formula	method	remark	result
Ir(111) on ZrO2(110) (polar orthorhombic hafnia structure)	r2SCAN+rVV10	this method failed a lab check: a work of adhesion's change between two substrates	work of separation 1.87 J/m²; work of adhesion (at most twice the metal's surface energy) 1.87 J/m²; contact angle 111 degrees
tetragonal ZnSnP₂(110)/orthorhombic Sr₂Nb₂O₇(010) stack	r2SCAN+rVV10	-	work of separation 0.85 J/m²; shortest distance across 2.20 Å; interface dipole 1.46 eV
F-43m CuCl(100) on P-421m BaSe3(001)	r2SCAN+rVV10	-	work of separation 1.07 J/m²; shortest distance across 2.31 Å; interface dipole 0.64 eV
Zn(0001)/Mg-terminated KMgF₃(001)	r2SCAN+rVV10	this method failed a lab check: a work of adhesion's change between two substrates	work of separation 0.36 J/m²; work of adhesion (at most twice the metal's surface energy) 0.36 J/m²; contact angle 112 degrees
Mo(110)/Ti-terminated Ti₃SiC₂(0001)	r2SCAN+rVV10	-	work of separation 4.92 J/m²; work of adhesion (at most twice the metal's surface energy) 4.92 J/m²; contact angle 63 degrees; spacing 2.44 Å
Pd(111)/W₂C(101)	r2SCAN+rVV10	-	work of separation 4.16 J/m²; work of adhesion (at most twice the metal's surface energy) 3.78 J/m²; contact angle 0 degrees; spacing 1.91 Å
cubic HfMo₂(111)/hexagonal Al₅C₃N(0001) stack	r2SCAN+rVV10	this method failed a lab check: work of separation	work of separation 2.26 J/m²
hexagonal Nd(0001)/tetragonal TiAlN₂(001) [rock salt (100)] stack	r2SCAN+rVV10	-	work of separation 1.75 J/m²; shortest distance across 2.71 Å; contact potential 1.64 eV